With r2SCAN, we obtain for a Ga atom (with a share of the trapped electrons; neighbours O at 1.85, 1.92 and 1.94 Å; nearest metal Zn at 2.43 Å; 1.47 Å from the defect) at an O vacancy with one H 2.8 Å away (charge -1; as H on metal; the missing O was bonded to 2 Ga and 1 Zn; the metals nearest to the vacant site are Ga at 1.5 Å, Zn at 1.9 Å, Ga at 2.1 Å, Zn at 3.3 Å and Ga at 3.4 Å) in amorphous Ga-Zn-O with Ga:Zn = 1:1 (remark: such values missed their lab check; a learned potential made the glass; metals trap two of the electrons) a C_Q(⁷¹Ga) of 22.3 MHz and an electric-field-gradient (EFG) asymmetry η of 0.75.

Calculations on a Ga atom (bonded to 4 O at 1.83 to 1.88 Å) in amorphous Ga-Zn-O with Ga:Zn = 2:1 (quenched, defect-free, sample ID 4) with r2SCAN with semicore states (remark: such values missed their lab check; a learned potential made the glass) yield a C_Q(⁷¹Ga) of 6.9 MHz.

Calculations on a Ga atom (bonded to 5 O; 3.87 Å from the defect) at interstitial H (charge -1; as a hydroxyl; nearest metals Ga at 2.4 Å, Ga at 2.7 Å, In at 2.7 Å, Ga at 2.8 Å and In at 3.2 Å) in amorphous In-Ga-O with In:Ga = 1:5 with HSE06 on r2SCAN geometries (remark: such values missed their lab check; a learned potential made the glass; it may ionize in a larger cell; metals trap two of the electrons, and in HSE06 such forms are almost never as stable as charge +1; the sign means little, as η is near 1) yield a C_Q(⁷¹Ga) of 10.8 MHz.

With HSE06 on r2SCAN geometries, we obtain for a Ga atom (neighbours O at 1.84, 1.89, 1.94, 2.00 and 2.05 Å; nearest metal Ga at 3.04 Å; 2.52 Å from the defect) at interstitial H (charge +1; as a hydroxyl; nearest metals Ga at 2.4 Å, Ga at 2.5 Å, Ga at 3.0 Å, Ga at 3.1 Å and Ga at 3.2 Å) in amorphous Ga2O3 (remark: such values missed their lab check; a learned potential made the glass) a C_Q(⁷¹Ga) of -12.4 MHz and an electric-field-gradient (EFG) asymmetry η of 0.78.

With r2SCAN, we obtain for a Ga atom (bonded to 5 O; 3.30 Å from the defect) at an O vacancy with one H 3.6 Å away (charge -1; as H on metal; the missing O was bonded to 1 In and 2 Ga; the metals nearest to the vacant site are In at 1.5 Å, Ga at 1.7 Å, In at 2.5 Å, Ga at 3.0 Å and Ga at 3.3 Å) in amorphous In-Ga-O with In:Ga = 1:2 (remark: such values missed their lab check; a learned potential made the glass; metals trap two of the electrons, and in HSE06 such forms are almost never as stable as charge +1) a C_Q(⁷¹Ga) of 9.1 MHz and an electric-field-gradient (EFG) asymmetry η of 0.29.

Calculations on a Ga atom (bonded to 4 O; 3.91 Å from the defect) at interstitial H (charge +1; as a hydroxyl; nearest metals Ga at 2.5 Å, Ga at 2.6 Å, Ga at 2.6 Å, Ga at 3.1 Å and Ga at 3.2 Å) in a-In–Ga–Zn–O with cation ratio In:Ga:Zn = 1:4:1 with LAK on r2SCAN geometries (remark: such values missed their lab check; a learned potential made the glass; the sign means little, as η is near 1) yield a C_Q(⁷¹Ga) of 16.9 MHz.

Calculations on a Ga atom (bonded to 5 O; 3.08 Å from the defect) at interstitial H (charge -1; as H on metal; nearest metals Ga at 1.6 Å, Ga at 2.6 Å, Ga at 2.7 Å, Ga at 2.8 Å and Zn at 2.9 Å) in amorphous Ga-Zn-O with Ga:Zn = 5:1 with LAK on r2SCAN geometries (remark: such values missed their lab check; a learned potential made the glass; usually not the lowest form at this charge; the sign means little, as η is near 1) yield a C_Q(⁷¹Ga) of -16.1 MHz.

With LAK on r2SCAN geometries, we obtain for a Ga atom (neighbours O at 1.85, 1.86, 1.86, 2.04 and 2.15 Å; nearest metal Ga at 2.94 Å; 2.53 Å from the defect) at interstitial H (charge +1; as a hydroxyl; nearest metals Ga at 2.5 Å, In at 2.6 Å, In at 2.9 Å, Ga at 3.1 Å and Ga at 3.2 Å) in amorphous In-Ga-O with In:Ga = 1:1 (remark: such values missed their lab check; a learned potential made the glass) a C_Q(⁷¹Ga) of 23.8 MHz and an electric-field-gradient (EFG) asymmetry η of 0.73.

Calculations on a Ga atom (bonded to 4 O; 2.80 Å from the defect) at interstitial H (charge +1; as a hydroxyl; nearest metals Zn at 2.4 Å, Zn at 2.5 Å, Zn at 2.6 Å, Zn at 2.6 Å and Ga at 2.8 Å) in amorphous Ga-Zn-O with Ga:Zn = 1:5 with HSE06 on r2SCAN geometries (remark: such values missed their lab check; a learned potential made the glass) yield a C_Q(⁷¹Ga) of -15.1 MHz.

Calculations on a Ga atom (bonded to 4 O; 3.40 Å from the defect) at an O vacancy holding two H (charge +2; as one H on metal and a hydroxyl; the missing O was bonded to 2 In and 1 Ga; nearest metals In at 2.0 Å, In at 2.1 Å, Ga at 2.8 Å, Ga at 3.0 Å and Ga at 3.4 Å) in a-In–Ga–Zn–O with cation ratio In:Ga:Zn = 3:2:1 with r2SCAN (remark: such values missed their lab check; a learned potential made the glass) yield a C_Q(⁷¹Ga) of 20.1 MHz and an electric-field-gradient (EFG) asymmetry η of 0.84.

With r2SCAN, we obtain for a Ga atom (bonded to 4 O; 3.51 Å from the defect) at an O vacancy (charge +2; the missing O was bonded to 4 Zn; nearest metals Zn at 2.3 Å, Zn at 2.4 Å, Zn at 2.4 Å, Zn at 3.3 Å and Zn at 3.4 Å) in InGaZnO4 with an amorphous structure (remark: such values missed their lab check; a learned potential made the glass) a C_Q(⁷¹Ga) of 10.7 MHz and an electric-field-gradient (EFG) asymmetry η of 0.89.

With HSE06 on r2SCAN geometries, we obtain for a Ga atom (bonded to 4 O; 3.55 Å from the defect) at an O vacancy holding two H (charge +2; as one H on metal and a hydroxyl; the missing O was bonded to 1 Ga and 3 Zn; nearest metals Zn at 1.7 Å, Zn at 2.0 Å, Zn at 2.9 Å, Ga at 3.0 Å and Zn at 3.1 Å) in amorphous Ga-Zn-O with Ga:Zn = 1:2 (remark: such values missed their lab check; a learned potential made the glass; includes a lasting rearrangement of the glass; the sign means little, as η is near 1) a C_Q(⁷¹Ga) of -9.0 MHz.